{"formula": "N2O adsorbed on the Ir(111) surface precovered with 7.8 × 10^14 Cl atoms/cm²", "case": "1.03 nm² surface supercell", "xc": "optB88-vdW//rev-vdW-DF2", "remark": "the same calculation in rev-vdW-DF2 missed its lab check on clean surfaces; the search may have missed a lower arrangement of the layer; it binds differently on the clean surface", "change in adsorption energy from the clean surface (positive if weaker) [eV]": 0.36}
{"formula": "N on O's site in amorphous Ga-Zn oxide (Ga:Zn = 1:1)", "case": "Fermi level at the conduction band minimum, against ½N2 and ½O2", "xc": "HISS", "remark": "a learned potential made the glass; not checked against measurements, and a related check on crystals missed", "standard deviation over sites of the formation energy (charge +1) [eV]": 0.46, "standard deviation over sites of the formation energy (charge -1) [eV]": 0.29}
{"formula": "3C-SiC", "sg": "F-43m", "case": "B on Si's site next to B on Si's site, 3C polytype, charge -1, Cs symmetry, local vibrational mode: the 4th highest of 4, in a phonon gap", "xc": "r2SCAN", "remark": "its lab check passed, but had no case like this", "harmonic wavenumber [cm-1]": 672, "harmonic wavenumber (¹⁰B in place of ¹¹B at both of the defect's B) [cm-1]": 679}
{"formula": "MoSi2 (moly disilicide)", "sg": "I4/mmm", "case": "phosphorus hopping between interstitial positions, along the migration path, P displaces a host Si atom and occupies its site", "xc": "RPBE on rescaled r2SCAN geometries", "remark": "not checked against measurements", "migration barrier for diffusion in three dimensions (without zero-point energy) [eV]": 1.41, "migration barrier for diffusion in three dimensions (with zero-point energy from r2SCAN) [eV]": 1.39}
{"formula": "calcium-doped HfO2 in the polar Pca2_1 phase, Ca on 6.25% of cation sites with compensating V_O on 3.12% of O sites", "case": "(001) film biaxially strained by -2%, one Hf30Ca2O62 SQS, P reversal in 32 f.u., lowest path found, path unconstrained", "xc": "HSE06 on r2SCAN+rVV10 geometries", "theoretical band gap (at the transition state) [eV]": 5.2}
{"formula": "ligand redistribution WH2F4(g) + SiH4(g) → WH3F3(g) + SiH3F(g)", "xc": "r2SCAN-D4//ωB97X-D3(BJ)", "remark": "not checked against measurements", "reaction enthalpy at 298 K [kJ/mol]": -17.4}
{"formula": "amorphous mixed oxide of indium, gallium and zinc in the atomic proportions 1:4:1", "case": "O atom (bonded to 1 In and 2 Ga; 3.15 Å from the defect) at an O vacancy holding two H (charge +2; as one H on metal and a hydroxyl; the missing O was bonded to 2 Ga and 1 Zn; nearest metals Ga at 1.8 Å, Ga at 1.9 Å, Zn at 2.6 Å, Ga at 2.9 Å and Ga at 3.7 Å)", "xc": "HSE06 on r2SCAN geometries", "remark": "such values missed their lab check; a learned potential made the glass", "quadrupole coupling C_Q of ¹⁷O [MHz]": 4.26}
{"formula": "magnesium aluminum oxide spinel", "sg": "Fd-3m", "case": "tungsten at an interstitial site", "xc": "r2SCAN", "remark": "the spin is unsure; a lower state may be missing; the guest may have taken a host atom's site", "unpaired electrons (charge +6)": 0.0, "unpaired electrons (charge +5)": 1, "local moment on the W atom (charge +5, in its PAW sphere) [μB]": 0.85}